DFT results

harmonic transition-state theory on RPBE//rev-vdW-DF2 gives the dissociation of adsorbed HCOOH into adsorbed COOH and H on F-precovered Ir(211) (12.8 F atoms per nm²) (A = 1.09 nm²) (remark: the layer rearranges into a higher form than its reference, and a lower one may exist; any barrier to entering the layer is left out) a log10 of the reactive sticking coefficient at 300 °C, neglecting site blocking by the layer of -18.2.

harmonic transition-state theory on RPBE//rev-vdW-DF2 gives the reaction HI* → H* + I* on Rh(111) precovered with 1.9 (MeCp) per nm² (A = 1.57 nm²) (remark: any barrier to entering the layer is left out; the saddle is mainly another motion than the bond's breaking) a log10 of the reactive sticking coefficient at 300 °C, neglecting site blocking by the layer of -3.6.

harmonic transition-state theory on r2SCAN+rVV10//rev-vdW-DF2 predicts that N2H4* dissociation to 2 NH2* on Mo(110) with 2.3 ethylcyclopentadienyl (EtCp) per nm² (A = 1.75 nm²) (remark: the same calculation in rev-vdW-DF2 missed its lab check on clean surfaces' barriers; any barrier to entering the layer is left out) has a log10 of the reactive sticking coefficient at 300 °C, neglecting site blocking by the layer of 0.0.

harmonic transition-state theory on RPBE//rev-vdW-DF2 gives SiH4(ads) → SiH3(ads) + H(ads) on Me-amd-precovered (3.1 nm⁻²) Ru(0001) (1.59 nm² cell, Me-amd: N,N'-dimethylacetamidinate) (remark: any barrier to entering the layer is left out) a log10 of the reactive sticking coefficient at 300 °C, neglecting site blocking by the layer of -0.8.

harmonic transition-state theory on optB88-vdW//rev-vdW-DF2 predicts that the reaction Si2H6* → SiH3SiH2* + H* on Si-terminated MnP-type RhSi(011) (axes b < a < c) precovered with 4.4 CH2CHCH2 per nm² (A = 1.58 nm²) (remark: the same calculation in rev-vdW-DF2 missed its lab check on clean surfaces' barriers; the barrier may be too high, as the path starts above the reactants' lowest state; the layer rearranges into a higher form than its reference, and a lower one may exist; the saddle is mainly another motion than the bond's breaking) has a log10 of the reactive sticking coefficient at 300 °C, neglecting site blocking by the layer of -10.5.

harmonic transition-state theory on RPBE//rev-vdW-DF2 gives the reaction Si3H8* → SiH3SiHSiH3* + H* on Si-terminated TaSi2(10-12) precovered with 7.9 CH3O per nm² (1.53 nm² cell) (remark: the layer has a lower arrangement that the search missed; the surface itself rearranges; counts from the reactant's rearranged layer; the top may be too high, as its layer is in a higher form than the reactant's; the search may have missed a lower arrangement of the layer; may include a further rebuilding of the surface; getting through the layer probably has a higher barrier; only an estimate, as no saddle converged; further bonds break past the saddle) a log10 of the reactive sticking coefficient at 300 °C, neglecting site blocking by the layer of -31.5.

harmonic transition-state theory on optB88-vdW//rev-vdW-DF2 predicts that the reaction SiH3I* → SiH2I* + H* on Sc/Si-terminated ScSi(010) (axes c < a < b) (remark: the same calculation in rev-vdW-DF2 missed its lab check on barriers; the path may rise further; the barrier may be far too high, as the path may not begin at the reactant's lowest pose; it probably has a faster way to split; only an estimate, as no saddle converged) has a log10 γ at 300 °C, γ = reaction probability per gas-surface collision of 0.0.

harmonic transition-state theory on optB88-vdW//rev-vdW-DF2 gives bond scission in IrCl(CO)3* to give IrCl(CO)2* and CO* on the IrAl(110) slab terminated by Al and Ir and precovered with iridium at 15.6 atoms/nm² (A = 1.02 nm²) (remark: the same calculation in rev-vdW-DF2 missed its lab check on clean surfaces' barriers; the barrier may be far too high, as the path may not begin at the reactant's lowest pose; may be too fast, as any rise to the separated fragments isn't counted) a log10 γ at 300 °C, γ = reaction probability per gas-surface collision of 0.0.